First-principles data

- the gas-phase reaction NbCl4(NEtMe) → NbCl4 + NEtMe: PBE0-D3(BJ) Nb-N internuclear distance to the outgoing ligand in the undissociated reactant 1.891 angstrom, total WMBO to the leaving ligand 1.27, relaxed force constant of the bond that breaks 418 N/m, sum of Bader atomic charges over the leaving ligand in the reactant -0.22 e, bond snapping energy (electronic, unrelaxed fragments) 390 kJ/mol